Computed values

GGA-PBEsol predicts that SnSi3 [Cm] (+1.5% biaxial strain in the (001) plane) has an energy relative to the unstrained cell of 4.711 meV/atom and a mean in-plane stress, positive in tension of 2.133 GPa. r2SCAN+D3(BJ) predicts that AlGaSeS [P3m1, #156] (-1% equibiaxial strain in (0001)) has a lattice constant a of 3.630 Å, a lattice constant c of 7.983 Å, a density of 3.786 g/cm³, a mean distance to the nearest neighbour of 2.373 Å, a shortest distance from Se to its first shell of neighbours of 2.429 Å and a longest distance from Se to its first shell of neighbours of 2.429 Å. PET-OMAD-S (machine-learned potential) predicts that Al8Cu3Ir [P422] has a volume of 14.8 Å³ per atom. r²SCAN gives V2Sn intermetallic [I4/mmm, #139] (at a pressure of 6 GPa) a volume of 15.1 Å³ per atom.